First-principles data

Compound, System, Method, Remark, Molecular adsorption energy (negative if bound) [eV]
amorphous SiO2 with 4.1 OH/nm², "MoCl5 adsorbed on a full inhibitor layer of HCOOH (bound by HCOOH + OH* → CHO2* + H2O; 4.1 per nm²), less one molecule per cell,, 1.45 nm² periodic slab model", HSE06-D3(BJ)//r2SCAN+rVV10, not checked against measurements; one patch of a glass that a learned potential made; the slab has a lower form, -1.01
amorphous Al2O3 with 7.2 OH/nm², "WF6 adsorbed on a full inhibitor layer of aniline (bound by aniline + OH* → C6H6N* + H2O; 4.5 per nm²), 1.11 nm² periodic slab model", r2SCAN+rVV10, not checked against measurements; one patch of a glass that a learned potential made; the slab has a lower form, -0.31